DFT results

[DFT-PBE] lithium thiophosphate in I-42m: lowest zone-centre optic mode frequency (negative when imaginary) = 98.61 cm⁻¹
[DFT-PBEsol] rock-salt magnesium selenide, (111) in-plane biaxial strain of +2.4%: lattice constant a = 5.510 angstrom, theoretical density = 4.105 g/cc, ⟨dNN⟩ = 2.755 angstrom, shortest Se–neighbor distance in the first coordination shell = 2.755 angstrom, longest Se–X distance (X = first-shell neighbor) = 2.755 angstrom, strain along the (111) plane normal = -1.426 %; vs experiment: unstrained MgSe (rock salt, Fm-3m): a = 5.46 Å (300 K, X-ray diffraction), density 4.21 g/cm³